DFT results

## Y2Cu7 (R-3m)
r²SCAN results
formation energy of the most stable exchange antisite pair: 1.39 eV

## Ga3Al8BiP12 (P1, No. 1)
DD-r2SCANH with spin-orbit coupling results
computed Eg: 0.91 eV

## CsCl-type MgPd (Pm-3m), (110) surface
RPBE results
RPBE adsorption energy of O: -0.04 eV
RPBE adsorption energy of C: 3.53 eV
DFT-RPBE ΔΔE_ads(C − O): 3.573 eV

## Mg14AlSb (P-6m2, No. 187)
r²SCAN results
formation energy per atom: -0.02 eV atom⁻¹

## Fe3Pd2 (I4/mmm, No. 139), (1 0 5) face
r²SCAN results
surface formation energy: 1.84 J/m^2

## Ga4SnSb2Se (I-4)
r2SCAN+rVV10 results
shear modulus G: 31 GPa
modulus of elasticity: 78 GPa

## Ti2Sn3O10 (Cmm2, No. 35)
r²SCAN results
mass density: 5.93 g cm⁻³
energy relative to competing phases: 32 meV atom⁻¹
cohesive energy (E_coh): 5.59 eV atom⁻¹

## BaYCuSe3 (Cmcm, No. 63)
HSE06 results
computed Eg: 1.84 eV

## LaAl3Ge3 (R-3, No. 148)
HSE06 results
computed Eg: 0.00 eV

## Rb2MnH6 (Fm-3m, No. 225), face: (1 0 0)
r2SCAN+rVV10, with faces that a learned potential relaxed and DFT didn't results
E_f (5 nm NP, from slabs relaxed by MLIP, not DFT): -0.195 eV atom⁻¹

## defect chalcopyrite cadmium gallium telluride (I-4, No. 82)
r2SCAN+rVV10 results
mass density: 5.66 g cm⁻³
energy relative to competing phases: -16 meV atom⁻¹
cohesive energy (E_coh): 2.93 eV atom⁻¹
experimental value: density 5.77 g/cm³ (defect chalcopyrite)

## HfMnCo4 (F-43m, No. 216), (1 1 1) face
r²SCAN results
E_ads(F) from r2SCAN: -1.734 eV

## La2NiSi (Amm2, No. 38), (0 0 1) face
BEEF-vdW, on RPBE's structures results
remark: relaxed again to a c axis 11% longer than its try's
BEEF-vdW hydrogen adsorption energy E_ads: -0.71 eV
BEEF-vdW sulfur adsorption energy E_ads: -3.56 eV
E_ads(H) − E_ads(S) (BEEF-vdW): 2.85 eV

## CaTiGeO5 (C2/c, No. 15), Nb on the Ti site (Nb_Ti)
the study of a defect in HSE06 (with r2SCAN's lattice and size correction) results
HSE06 donor ionization energy: 0.51 eV
deepest defect energy level above the VBM or below the CBM, whichever is closer (DFT-HSE06): 0.51 eV

## Fe5Pt6Al (Cmmm), neutral Fe vacancy
r²SCAN results
change in net magnetic moment per vacancy: -2.71 μ_B

## AlSbO3 (R-3, No. 148)
r2SCAN+rVV10 results
compression modulus: 49 GPa

## boron subphosphide (B6P) (R-3m, No. 166)
HSE06 results
computed minimum direct band gap: 3.49 eV

## RbAgBi2O4 (C2/m)
r²SCAN results
shear modulus G: 15 GPa
modulus of elasticity: 38 GPa

## LaCu2Al5 (Immm, No. 71)
r²SCAN results
formation energy per atom: -0.42 eV atom⁻¹

## Sr2FeAlO6 (P4/mmm, No. 123)
r²SCAN results
computed Eg: 0.00 eV

## Hg3TeS2 (Imm2, No. 44), (1 2 1) face
r2SCAN+rVV10 results
surface formation energy: 0.38 J/m^2

## YMoB4 (Pbam), (211) surface
HSE06, as a correction to r2SCAN+rVV10 results
ionization energy of the lowest-energy surface (HSE06): 4.36 eV
electron affinity χ calculated with HSE06: 3.84 eV

## NbNiB3 (Cmcm, No. 63), compare: mixture
RPBE results
electronic band gap from the Hammer–Hansen–Nørskov (RPBE) functional: 0.00 eV

## Zr4Re2N (Fd-3m, No. 227), (1 0 0) face
r²SCAN results
surface formation energy: 2.47 J/m^2

## TiFeNi6 (P4/mmm, No. 123)
r²SCAN results
volume: 11.1 Å³/atom

## Tm2(CN2)3 (C2/m)
r2SCAN+rVV10 results
formation energy per atom: -1.00 eV atom⁻¹

## SnSb2Te3 (P-3m1, No. 164)
r2SCAN+rVV10 results
mass density: 6.47 g cm⁻³
energy relative to competing phases: 23 meV atom⁻¹
cohesive energy (E_coh): 2.91 eV atom⁻¹
density of states at the Fermi level: 0.50 per eV per atom

## Al2(SeO4)3 (R-3)
HSE06 results
computed minimum direct band gap: 5.81 eV
computed SOC-corrected band gap: 5.80 eV
mass density: 3.57 g cm⁻³
energy relative to competing phases: -19 meV atom⁻¹
experimental value: density 3.62 g/cm³ (rhombohedral, powder, X-ray density)

## Sr5Bi2O2 (P4/mmm, No. 123)
HSE06 results
computed Eg: 1.19 eV

## SrGdBi (I4/mmm, No. 139)
r2SCAN+rVV10 results
mass density: 7.29 g cm⁻³
energy relative to competing phases: 9 meV atom⁻¹
cohesive energy (E_coh): 3.83 eV atom⁻¹
density of states at the Fermi level: 0.52 per eV per atom

## Li16MnFe8B7O32 (C2, No. 5)
HSE06 results
formation energy per atom: -2.13 eV atom⁻¹

## Cu8Ga7SbO16 (C2/m, No. 12)
r²SCAN results
r2SCAN high-frequency relative permittivity: 5.98